Calculated properties

Crystal  Space group  System  Theory  Remark  Result  measured
orthorhombic palladium monosilicide (PdSi)  Pnma, #62  at the lattice parameters of NiSi  r²SCAN+rVV10  -  average DOS within approximately ±0.4 eV of the Fermi level 0.201 states/eV per atom  -
monoclinic Co3Fe2Ni6Pt  Pm, #6  -  PBEsol  -  average DOS within approximately ±0.4 eV of the Fermi level 1.078 states/eV per atom; degree of spin polarisation around E_F -50.92 %; maximum spin magnetic moment on a single atom 2.734 μB  -
cubic nickel cobalt sulfide (NiCo2S4)  Fd-3m, #227  (001) biaxial strain, ε_∥ = +1.5%, ε_⊥ = 0  PBEsol  -  average DOS within approximately ±0.4 eV of the Fermi level 0.556 states/eV per atom; strain energy 6.143 meV/atom; average of the two in-plane principal stresses (tension taken as positive) 4.732 GPa  -
ScRh6C2Se2  Pm  -  PBE  -  average DOS within approximately ±0.4 eV of the Fermi level 0.598 states/eV per atom  -
HfTi6N7  C2/m  -0.8% uniaxial strain along [001]  r2SCAN  -  average DOS within approximately ±0.4 eV of the Fermi level 0.393 states/eV per atom; strain energy 0.894 meV/atom; uniaxial tensile stress (negative in compression) -3.377 GPa  -
PbSi3Ge4  P3m1  -1.5% biaxial strain in the (0001) plane  revPBE  -  average DOS within approximately ±0.4 eV of the Fermi level 0.161 states/eV per atom  -
MnHg  Pm-3m  -  LDA  -  average DOS within approximately ±0.4 eV of the Fermi level 0.682 states/eV per atom; maximum spin magnetic moment on a single atom 3.339 μB  ordered moment = 3.9 μB (for Mn, neutron diffraction)
monoclinic Al5BN3Sb3  Cm, #8  pressure: 3 GPa  PBEsol  doubtful  average DOS within approximately ±0.4 eV of the Fermi level 0.206 states/eV per atom  -
monoclinic NbSe3Te5W3  Pm, #6  -  r²SCAN+rVV10  -  average DOS within approximately ±0.4 eV of the Fermi level 0.301 states/eV per atom  -
monoclinic HfN6Nb3Ti2  C2/m, #12  uniaxial strain ε = -2% along [001]  PBE  -  average DOS within approximately ±0.4 eV of the Fermi level 0.414 states/eV per atom  -
monoclinic Al3As8B5  Pm, #6  pressure: 2 GPa  LDA  -  average DOS within approximately ±0.4 eV of the Fermi level 0.184 states/eV per atom  -
C14 Al2Hf  -  (0001) biaxial strain, ε_∥ = +1.6%, ε_⊥ = 0  PBEsol  -  average DOS within approximately ±0.4 eV of the Fermi level 0.379 states/eV per atom; strain energy 8.130 meV/atom; average of the two in-plane principal stresses (tension taken as positive) 4.695 GPa  -
tetragonal BiLuPt  P4/nmm, #129  -  PBEsol  doubtful  average DOS within approximately ±0.4 eV of the Fermi level 0.392 states/eV per atom  -
rhombohedral Al5Cu  R-3c, #167  at the lattice parameters of MoAl5  PBE  -  average DOS within approximately ±0.4 eV of the Fermi level 0.413 states/eV per atom  -
Ni2GeSi  P21/m  -2% biaxial strain in the (001) plane  r2SCAN  -  average DOS within approximately ±0.4 eV of the Fermi level 0.285 states/eV per atom  -
cubic CuIr2S4  Fd-3m, #227  at the lattice parameters of CuCo2S4  r2SCAN  doubtful  average DOS within approximately ±0.4 eV of the Fermi level 0.409 states/eV per atom  -
orthorhombic Co2NbRu  Pmm2, #25  uniaxial strain ε = +1% along [100]  PBE  -  average DOS within approximately ±0.4 eV of the Fermi level 1.056 states/eV per atom; strain energy 0.684 meV/atom; uniaxial tensile stress (negative in compression) 1.838 GPa  -
Ti3CN2  Cmcm  -  rSCAN  -  average DOS within approximately ±0.4 eV of the Fermi level 0.347 states/eV per atom  -
orthorhombic Au2In3Pd2Sn  Amm2, #38  uniaxial strain ε = -1.2% along [001]  LDA  -  average DOS within approximately ±0.4 eV of the Fermi level 0.346 states/eV per atom; uniaxial tensile stress (negative in compression) -0.838 GPa  -
beta-Ta  P42/mnm  -  revPBE  -  average DOS within approximately ±0.4 eV of the Fermi level 0.860 states/eV per atom  -
tetragonal Cu2O4Pd  I41/a, #88  at the lattice parameters of NiCu2O4  PBEsol  -  average DOS within approximately ±0.4 eV of the Fermi level 0.408 states/eV per atom  -
trigonal C2GeSn3  P3m1, #156  -  PBE  -  average DOS within approximately ±0.4 eV of the Fermi level 0.154 states/eV per atom  -
trigonal CHfN5Zr5  P3m1, #156  +3% uniaxial deformation along [1-100], cell otherwise fixed  PBEsol  -  average DOS within approximately ±0.4 eV of the Fermi level 0.303 states/eV per atom; strain energy 14.52 meV/atom; uniaxial tensile stress (negative in compression) 13.09 GPa  -
monoclinic Al2B4N3P3  Cm, #8  (001) biaxial strain, ε = -2%  PBE+D3(BJ)  -  average DOS within approximately ±0.4 eV of the Fermi level 0.090 states/eV per atom; strain energy 8.160 meV/atom; average of the two in-plane principal stresses (tension taken as positive) -5.068 GPa  -
tetragonal HfO8Ta2Zr  P-4m2, #115  -  r²SCAN+rVV10  doubtful  average DOS within approximately ±0.4 eV of the Fermi level 0.536 states/eV per atom  -
tetragonal Ca3Cl2Cu2O4  I4/mmm, #139  -  LDA  -  average DOS within approximately ±0.4 eV of the Fermi level 0.148 states/eV per atom  -
trigonal ReS8TiW2  P3m1, #156  -  PBEsol  doubtful  average DOS within approximately ±0.4 eV of the Fermi level 0.304 states/eV per atom; degree of spin polarisation around E_F 9.38 %; maximum spin magnetic moment on a single atom 0.245 μB  -
monoclinic LiO3Zn2  C2/c, #15  uniaxial strain ε = -0.8% along [010]  PBEsol  doubtful  average DOS within approximately ±0.4 eV of the Fermi level 0.576 states/eV per atom  -
TaVO5  Cmmm  on the lattice of TaNbO5  PBE  -  average DOS within approximately ±0.4 eV of the Fermi level 0.214 states/eV per atom  -
trigonal CSn2  P3m1, #156  -  LDA  -  average DOS within approximately ±0.4 eV of the Fermi level 0.266 states/eV per atom  -
monoclinic CrMn3O8  C2/m, #12  +1.6% uniaxial deformation along [001], cell otherwise fixed  optB88-vdW  -  average DOS within approximately ±0.4 eV of the Fermi level 0.320 states/eV per atom; degree of spin polarisation around E_F -37.33 %; maximum spin magnetic moment on a single atom 2.491 μB  -
tetragonal O8OsP2Ta  I-4, #82  -  PBE  doubtful: the cell isn't fully relaxed  average DOS within approximately ±0.4 eV of the Fermi level 0.829 states/eV per atom  -